crystal  symmetry  method  remark  heat of formation [eV per atom]
Cs2LiRhF6  P-3m1  HSE06  doubtful: it includes the strain energy of another functional's geometry  -2.6